Simulation summary

crystal	theory	specific interfacial energy [J/m2]
Al on top of Cd₂SeTe(001)	r²SCAN	0.670